First-principles data

r²SCAN predicts that CuIn (C2/m) has a states at the Fermi level of 0.24 per eV per atom.
r²SCAN predicts that Gd5In3 (I4/mcm) has a states at the Fermi level of 0.79 per eV per atom.
r²SCAN predicts that Mo2AlSi3 (P1) has a states at the Fermi level of 0.32 per eV per atom.
r²SCAN predicts that Ca3Ga2Al3 (P63/mmc) has a states at the Fermi level of 0.34 per eV per atom.
r²SCAN gives Sc5Rh6In (Cmmm) a states at the Fermi level of 0.23 per eV per atom.
r²SCAN gives YRu2IrC (P4/mmm) a states at the Fermi level of 0.33 per eV per atom.
r²SCAN predicts that Hf2NbRh (P4/mmm) has a states at the Fermi level of 1.01 per eV per atom.
r²SCAN gives YCu2Au4Al (R-3m) a states at the Fermi level of 0.36 per eV per atom.
r2SCAN+U gives Cs5Np2F12 (P-1) a states at the Fermi level of 0.46 per eV per atom.
r²SCAN gives Ti2Ta3Si4 (P21/c) a states at the Fermi level of 0.36 per eV per atom.
r²SCAN predicts that HfZr4Ru (C2/m) has a states at the Fermi level of 0.67 per eV per atom.
r2SCAN+rVV10 gives Rh3Bi12Cl2 (Fddd) a states at the Fermi level of 0.084 per eV per atom.
r²SCAN predicts that Ti4CON2 (P2/m) has a states at the Fermi level of 0.37 per eV per atom.
r2SCAN+rVV10 predicts that Rb2U2TiSe6 (C2/m) has a states at the Fermi level of 0.24 per eV per atom.
r²SCAN gives YRuGe2 (P21/m) a states at the Fermi level of 0.32 per eV per atom.
r²SCAN gives CaPd9In2 (P4/mmm) a states at the Fermi level of 0.73 per eV per atom.
r2SCAN+rVV10 gives La6As2P3S (C2/m) a states at the Fermi level of 0.20 per eV per atom.
r²SCAN predicts that Y5PtAu2 (Pbam) has a states at the Fermi level of 0.83 per eV per atom.
r2SCAN+rVV10 predicts that lanthanum antimonide (P4/mmm) has a states at the Fermi level of 0.34 per eV per atom.
r²SCAN predicts that NiPtZn (Cm) has a states at the Fermi level of 0.49 per eV per atom.
r²SCAN predicts that Nb3MoCo2 (Fmm2) has a states at the Fermi level of 0.80 per eV per atom.
r²SCAN gives Y6CuS5 (C2/m) a states at the Fermi level of 0.35 per eV per atom.
r²SCAN predicts that Zr3Ti2Al3 (P63/mcm) has a states at the Fermi level of 0.97 per eV per atom.
r2SCAN+rVV10 gives La3RuTe (Pnma) a states at the Fermi level of 0.81 per eV per atom.
r²SCAN gives Ta2RhGa3 (P63/mmc) a states at the Fermi level of 0.51 per eV per atom.
r²SCAN predicts that LaCu2GaSi (P4/nmm) has a states at the Fermi level of 0.40 per eV per atom.
r²SCAN gives CsHg2 (Imma) a states at the Fermi level of 0.65 per eV per atom.
r²SCAN predicts that Er5Ni3Al3Ge4 (Pmmn) has a states at the Fermi level of 0.21 per eV per atom.
r²SCAN gives CaPd4As2 (P42/mnm) a states at the Fermi level of 0.47 per eV per atom.
r²SCAN gives Mn2RuAl (F-43m) a states at the Fermi level of 0.34 per eV per atom.
r²SCAN gives La2IrAg (P21/m) a states at the Fermi level of 0.66 per eV per atom.
r²SCAN gives CrFeIr (P-6m2) a states at the Fermi level of 0.49 per eV per atom.